| compound | system | theory | remark | Bader charge on the attacked P atom [e] | Bader charge q(O) of the leaving atom [e] | Bader charge of the molecule-derived Br [e] | Bader charge on the transferred H atom [e] |
|---|---|---|---|---|---|---|---|
| P-doped silica glass (PSG, atomic P/Si = 1/8, Si$_{32}$P$_{4}$O$_{74}$ supercell) | reaction P-O + HBr → P-Br + H-O of one molecule with one P-O bond, activated complex at one representative 1.56 Å bond, target P linked to 4 O, leaving-group O linked to 1 P and 1 Si at 127° to that bond | r2SCAN+rVV10 | the glass is a bond-switching model; other bonds change too; the highest of 2 saddles; a higher saddle may lie on the way | 3.31 | -1.52 | -0.34 | 0.67 |